When LaY2In3 in P4/mmm, No. 123 is calculated with DFT-r2SCAN, the shortest Y–In bond length is 3.25 angstrom and the shortest La–In bond length is 3.43 angstrom.
When Sr2PtZnN in P2_1/m, No. 11 is calculated with DFT-r2SCAN, the shortest Zn–N bond length is 1.89 angstrom, the shortest Pt–Zn bond length is 2.46 angstrom and the shortest Sr–N bond length is 2.50 angstrom.
When LiBiInO4 in Imma, No. 74 is calculated with DFT-r2SCAN, the shortest Li–O bond length is 2.09 angstrom, the shortest In–O bond length is 2.18 angstrom and the shortest Bi–O bond length is 2.23 angstrom.
We ran DFT-r2SCAN on Ca6Au5P in Cmmm, No. 65 and found that its shortest Ca–Au bond length is 3.04 angstrom and its shortest Ca–P bond length is 3.06 angstrom.